First-principles data

Within HSE06 on r2SCAN geometries, an O atom (neighbours Ga at 1.87 Å (which has 4 O), Zn at 2.12 Å (5 O), In at 2.19 Å (5 O), In at 2.33 Å (5 O); 2.49 Å from the defect) at interstitial H (charge -1; as H on metal; nearest metals In at 1.9 Å, In at 2.0 Å, Ga at 2.7 Å, Ga at 2.8 Å and Zn at 3.0 Å) in amorphous phase of InGaZnO4 (3 K/ps quench) (remark: such values missed their lab check; a learned potential made the glass; usually not the lowest form at this charge; the sign means little, as η is near 1) is found to have a ¹⁷O NMR quadrupolar coupling parameter C_Q of 3.34 MHz and an electric field gradient asymmetry parameter of 0.91.
the gas-phase dissociation MoH(CO)2⁻ → MoH(CO)⁻ + CO was studied in ωB97M-V//ωB97X-D3(BJ) (remark: not checked against measurements; a ground state's spin is unsure), where its dissociation energy (T = 0 K) equals 2.12 eV.
Within RPBE//rev-vdW-DF2, CHCN* dissociation into CH* and CN* on W(110) (remark: not checked against measurements) is found to have an energy change of the surface reaction, each species adsorbed on its own of -1.34 eV.
Within r2SCAN+rVV10, the reaction O-H* + RuO4 → O-RuO3(OH)* at a full inhibitor layer of CF3COOH (bound by CF3COOH + OH* → C2O2F3* + H2O; 3.4 per nm²) on non-crystalline SiO2 with 4.1 surface OH groups per square nanometer (1.45 nm² supercell) (remark: one patch of a glass that a learned potential made; the slab has a lower form) is found to have a Bader charge on the reacting H atom in the transition state of 0.65 e and a Bader charge on the reacting Ru atom in the transition state of 2.44 e.
Within HSE06 on r2SCAN geometries, SnO2 (tetragonal, P42/mnm) with 3.12% S occupancy of the O site (1.7×10²¹ cm⁻³) (periodic array of neutral dopants, at the undoped r2SCAN lattice, site symmetry m, no spin-orbit coupling) (remark: not checked against measurements; another form is close in energy, and other methods may prefer it) is found to have a dopant scattering strength for electrons 1.90 eV from the band edge at scattering vector 0.82 Å⁻¹, as rms matrix element times cell volume of 5 eV Å³.
A defect pair of a monovacancy and a hydrogen interstitial in diamond (carbon) (charge -1, spin 1, about C3v symmetry, nucleus: C with 1 H at 1.07 Å and 3 C at 1.51 Å, 2.73 Å from the atom with the most spin) was studied in HSE, where its isotropic ¹³C hyperfine coupling constant equals -9.28 MHz, its dipolar ¹³C hyperfine coupling constant T (A∥ = a_iso + 2T) equals 0.15 MHz, its Voronoi atomic spin population ρ equals -0.005 electrons, its integrated s spin density inside the atomic PAW sphere equals -0.002 electrons and its integrated p spin density inside the atomic PAW sphere equals -0.005 electrons.
Within ωB97X-D3(BJ), gaseous HfCl2(NMe2)2 (name: dichlorobis(dimethylamido)hafnium) is found to have an energy of zero-point vibrations of 4.533 eV.
Within r2SCAN with HSE06 band edges, bismuth replacing zinc in zinc orthostannate (P4122) (4c Wyckoff site, 4 O neighbors, mean distance 1.99 Å) (remark: such peaks were too low in GaN) is found to have a luminescence peak if a centre of charge +2 captures an electron radiatively of 1.87 eV.